a bilayer of SnSSe (Se-Sn-S from the bottom) on SnS2 in AbC AbC stacking, sites lettered from the bottom, anions in capitals, strained to a common lattice by rev-vdW-DF2 with spin-orbit coupling (remark: not checked against measurements) => valence band maximum relative to the vacuum above (at Γ) -6.250 eV, share of the valence band maximum on layer 1 from the bottom 0.00 %, share of the valence band maximum on layer 2 from the bottom 100 %, conduction band minimum relative to the vacuum above (at M) -5.717 eV, share of the conduction band minimum on layer 1 from the bottom 76 %, share of the conduction band minimum on layer 2 from the bottom 24 %
bilayer of GaSe-type GaInS2 (S-In-Ga-S from the bottom) on GaSe-type GaInS2 (S-Ga-In-S from the bottom) in AbbA BaaB stacking, stacking listed bottom to top, anions in uppercase by rev-vdW-DF2 with spin-orbit coupling (remark: not checked against measurements) => valence band maximum relative to the vacuum above (at 0.21 of the way from Γ to K) -6.093 eV, share of the valence band maximum on layer 1 from the bottom 50 %, share of the valence band maximum on layer 2 from the bottom 50 %, conduction band minimum relative to the vacuum above (at Γ) -4.678 eV, share of the conduction band minimum on layer 1 from the bottom 50 %, share of the conduction band minimum on layer 2 from the bottom 50 %
AbC/AbC-stacked SnSSe over HfSe₂ (Se, Sn and S planes from the bottom up), stacking order: bottom → top, anions: uppercase, in-plane lattices: strained to match by DFT-LDA (remark: not checked against measurements) => valence band maximum relative to the vacuum above -5.937 eV, conduction band minimum relative to the vacuum above -5.737 eV
bilayer of BiTeI (I-Bi-Te from the bottom) on BiTeI (Te-Bi-I from the bottom) in AbC AcB stacking, stacking listed bottom to top, anions in uppercase by r2SCAN+rVV10 (remark: not checked against measurements) => valence band maximum relative to the vacuum above (at 0.24 of the way from Γ to K) -5.775 eV, share of the valence band maximum on layer 1 from the bottom 49 %, share of the valence band maximum on layer 2 from the bottom 51 %, conduction band minimum relative to the vacuum above (at Γ) -4.045 eV, share of the conduction band minimum on layer 1 from the bottom 50 %, share of the conduction band minimum on layer 2 from the bottom 50 %
SnS-type monolayer of SiGeS₂ (Si and S above, Ge and S below), relaxed from a polar start by PBEsol with spin-orbit coupling (remark: not checked against measurements; another form is lower than the polar one) => valence band maximum relative to the vacuum above (at 0.78 of the way from Γ to X) -5.363 eV, conduction band minimum relative to the vacuum above (at 0.78 of the way from Γ to Y) -4.211 eV
bilayer of WSiGeN4 (N-Si-N-W-N-Ge-N from the bottom) on WSiGeN4 (N-Ge-N-W-N-Si-N from the bottom) in AbBcBbA BaAcAaB stacking, stacking listed bottom to top, anions in uppercase by DFT-LDA (remark: not checked against measurements) => valence band maximum relative to the vacuum above -5.631 eV, conduction band minimum relative to the vacuum above -4.033 eV
bilayer of H-MoSeTe (Se-Mo-Te from the bottom) in AbA BaB stacking, stacking listed bottom to top, anions in uppercase by DFT-LDA (remark: not checked against measurements) => valence band maximum relative to the vacuum above -4.469 eV, conduction band minimum relative to the vacuum above -3.692 eV
bilayer GaSe-structure In₂SeTe in AbbA BccB stacking with Se faces meeting at the interface (Te-In-In-Se below, Se-In-In-Te above), stacking listed bottom to top, anions in uppercase by optB86b-vdW (remark: not checked against measurements) => valence band maximum relative to the vacuum above -5.348 eV, conduction band minimum relative to the vacuum above -4.523 eV
an SnS-type monolayer of PbS, relaxed from a polar start by DFT-LDA (remark: not checked against measurements; it has no polar well) => valence band maximum relative to the vacuum above -4.541 eV, conduction band minimum relative to the vacuum above -3.068 eV